FeRh2Se4 in Cm / r2SCAN meta-GGA / energy of formation -0.44 eV per atom
Na5TeO6 in C2/m / r2SCAN meta-GGA / net moment 0.08 μB per atom
ordered Sn0.25Ge0.25Si0.5 in I-42d / r2SCAN meta-GGA / energy above hull 99 meV/atom / cohesive energy 4.02 eV/atom / density 4.26 g/cm³ / formation energy with spin-orbit coupling 0.099 eV/atom
Cs2LiP in Cmcm / r²SCAN + spin-orbit coupling / valence spin splitting 0.00 meV / valence spin splitting coefficient α 0.00 eV Å / conduction spin splitting 0.00 meV / conduction spin splitting coefficient α 0.00 eV Å
CaPb3Br8 in R-3m / r²SCAN+rVV10 / field gradient Vzz (Ca) 1.28 ×10²¹ V/m² / field gradient's asymmetry (Ca) 0.00 / quadrupole coupling size (Ca) 1.26 MHz / highest NQR line (Ca) 0.271 MHz
CaNiPN in P4/nmm / r2SCAN meta-GGA / absorption of a small sphere in water (400 to 700 nm) 10 μm²/μm³ / absorption of a small sphere in water (700 to 1350 nm) 21 μm²/μm³
CaAg5Ga2 in Immm / r2SCAN meta-GGA / field gradient Vzz (Ca) -1.47 ×10²¹ V/m² / field gradient's asymmetry (Ca) 0.44 / quadrupole coupling size (Ca) 1.45 MHz / highest NQR line (Ca) 0.305 MHz / field gradient Vzz (Ga) 5.90 ×10²¹ V/m² / field gradient's asymmetry (Ga) 0.30
C16H16 in P2_1/c / r²SCAN+rVV10 / calculated least direct gap 2.63 eV
Na3WF8 in C2/c / r²SCAN+U / Curie Weiss temperature -0.56 K
Rb2PbSnO4 in Pmn2_1 / r2SCAN meta-GGA / calculated band gap 2.99 eV
ScHf4Zn5 in P4/mmm / r2SCAN meta-GGA / states at the Fermi level per eV per atom of its element (Sc 3d) 1.02 / states at the Fermi level per eV per atom of its element (Hf 5d) 0.71 / states at the Fermi level per eV per atom of its element (Zn 3d) 0.013
Bi2CoO5 in C2/c / HSE06 hybrid DFT / calculated least direct gap 0.59 eV / calculated band gap with spin-orbit coupling 0.59 eV
NiPSe in Pmn21 / r2SCAN meta-GGA / resistivity times mean free path along worst axis 13.4 ×10⁻¹⁶ Ω m²
Sr2Pd3SnAs4 in P-4m2 / r2SCAN meta-GGA / nearest neighbours (Pd–As) 2.50 Å / nearest neighbours (Sn–As) 2.76 Å / nearest neighbours (Sr–As) 3.32 Å
As2O3 in C2 / r²SCAN + spin-orbit coupling / valence spin splitting 0.00 meV / valence spin splitting coefficient α 0.05 eV Å / conduction spin splitting 9 meV / conduction spin splitting coefficient α 0.14 eV Å
Ga3HfCl7 in Cm / r²SCAN+rVV10 shifted to the HSE06 gap / refractive index at 589 nm (perpendicular to the bc plane) 2.11 / refractive index at 589 nm (along b) 2.16 / refractive index at 589 nm (along c) 2.22